Simulation summary

| Crystal | Symmetry | Case | Theory | Strain normal to the (001) plane [%] |
|---|---|---|---|---|
| Cd2GeSe4 | I-42m | +1.6% biaxial strain in the (001) plane | r2SCAN | -2.199 |
| BSi2As | I-42d, No. 122 | (001) plane strained biaxially by -0.75% | HSE06 | 0.479 |
| B4PAsSb2 | I-42m, No. 121 | (001) plane strained biaxially by +3% | r2SCAN | -1.536 |
| TaPd | P4/nmm | -3% biaxial strain in the (001) plane | r2SCAN | 4.348 |
| IrPtSn4 | P4/mmm, No. 123 | (001) plane strained biaxially by +0.8% | r2SCAN | -0.781 |
| CsNaPdH2 | I4mm, No. 107 | (001) plane strained biaxially by -1.5% | r2SCAN | 0.602 |
| SnGe3 | P-4m2 | +0.5% biaxial strain in the (001) plane | r2SCAN | -0.419 |
| CaIrSn | P4/nmm | +3% biaxial strain in the (001) plane | r2SCAN | -2.025 |
| Sc6CoNi3Zn2 | I4mm, No. 107 | (001) plane strained biaxially by +1.6% | r2SCAN | -1.285 |
| stannite copper manganese tin selenide | I-42m, No. 121 | (001) plane strained biaxially by +1% | r2SCAN | -1.287 |
| Ga2AlP3 | I-4m2, No. 119 | (001) plane strained biaxially by +0.75% | r2SCAN | -0.658 |
| kesterite Cu2ZnSnSe4 | I-4 | -1% biaxial strain in the (001) plane | r2SCAN | 1.214 |